Calculated properties

the gas-phase dissociative electron attachment e⁻ + Y(NEtMe)2(OH) → Y(NEtMe)(OH) + NEtMe⁻ was studied in PBE0-D3(BJ)//ωB97X-D3(BJ) (remark: not checked against measurements), where its thermochemical threshold at 0 K equals 2.83 eV. Within PBE0-D3(BJ)//ωB97X-D3(BJ), the gas-phase ion-pair formation e⁻ + BCl(NMe2)2 → BCl(NMe2)⁻ + NMe2⁺ (rearranged) + e⁻ (remark: not checked against measurements) is found to have a thermochemical threshold at 0 K of 10.06 eV. Within PBE0-D3(BJ)//ωB97X-D3(BJ), the gas-phase ion-pair formation e⁻ + La(OH)(OEt)2 → La(OH)(OEt)⁺ + OEt⁻ + e⁻ (remark: not checked against measurements) is found to have a thermochemical threshold at 0 K of 7.78 eV. the gas-phase ion-pair formation e⁻ + Ge(NMe2)3 → Ge(NMe2)2⁻ + NMe2⁺ (rearranged) + e⁻ was studied in ωB97M-V//ωB97X-D3(BJ) (remark: not checked against measurements), where its thermochemical threshold at 0 K equals 6.72 eV. Within r²SCAN-D4//ωB97X-D3(BJ), the gas-phase dissociative electron attachment e⁻ + Ti(CH2Ph)Cl3 → TiCl3 + CH2Ph⁻ (remark: not checked against measurements) is found to have a thermochemical threshold at 0 K of 1.13 eV. the gas-phase dissociative ionization e⁻ + Ru(NMe2) → Ru + NMe2⁺ (rearranged) + 2 e⁻ was studied in r²SCAN-D4//ωB97X-D3(BJ) (remark: not checked against measurements; an atom's spin-orbit lowering may be too small), where its thermochemical threshold at 0 K equals 8.29 eV. the gas-phase dissociative electron attachment e⁻ + Si(OMe)3(acac) → Si(OMe)3⁻ + acac (acac: acetylacetonato) was studied in B2GP-PLYP-D3(BJ)//ωB97X-D3(BJ) (remark: not checked against measurements), where its thermochemical threshold at 0 K equals 3.15 eV. Within B2GP-PLYP-D3(BJ)//ωB97X-D3(BJ), the gas-phase dissociative ionization e⁻ + Te(OH)(OtBu) → Te(OtBu) + OH⁺ + 2 e⁻ (remark: not checked against measurements) is found to have a thermochemical threshold at 0 K of 15.75 eV. Within PBE0-D3(BJ)//ωB97X-D3(BJ), the gas-phase dissociative ionization e⁻ + ScEt2(NH2) → ScEt(NH2)⁺ (rearranged) + C2H5 + 2 e⁻ (remark: not checked against measurements) is found to have a thermochemical threshold at 0 K of 8.21 eV. the gas-phase ion-pair formation e⁻ + GaCl2(SMe) → GaCl2⁻ + SMe⁺ (rearranged) + e⁻ was studied in CCSD(T)//ωB97X-D3(BJ) (remark: not checked against measurements), where its thermochemical threshold at 0 K equals 8.12 eV. Within ωB97M-V//ωB97X-D3(BJ), the gas-phase dissociative ionization e⁻ + V(SMe)4 → V(SMe)3⁺ (rearranged) + SMe + 2 e⁻ (remark: not checked against measurements) is found to have a thermochemical threshold at 0 K of 9.79 eV. Within PBE0-D3(BJ)//ωB97X-D3(BJ), the gas-phase dissociative electron attachment e⁻ + Zr(NHMe)(NMe2)3 → Zr(NHMe)(NMe2)2 + NMe2⁻ (remark: not checked against measurements) is found to have a thermochemical threshold at 0 K of 3.20 eV. the gas-phase dissociative ionization e⁻ + BCl2(NC4H8) → BCl2 + NC4H8⁺ (rearranged) + 2 e⁻ (ligand: pyrrolidino) was studied in CCSD(T)//ωB97X-D3(BJ) (remark: not checked against measurements), where its thermochemical threshold at 0 K equals 10.66 eV. the gas-phase dissociative ionization e⁻ + TeCl(NiPr2) → Te(NiPr2) + Cl⁺ + 2 e⁻ was studied in B2GP-PLYP-D3(BJ)//ωB97X-D3(BJ) (remark: not checked against measurements), where its thermochemical threshold at 0 K equals 15.55 eV. the gas-phase dissociative ionization e⁻ + LaCl2(OiPr) → LaCl(OiPr)⁺ + Cl + 2 e⁻ was studied in CCSD(T)//ωB97X-D3(BJ) (remark: not checked against measurements), where its thermochemical threshold at 0 K equals 10.48 eV. the gas-phase dissociative electron attachment e⁻ + InCpCl2 → InCpCl⁻ + Cl was studied in r²SCAN-D4//ωB97X-D3(BJ) (remark: not checked against measurements), where its thermochemical threshold at 0 K equals 0.70 eV.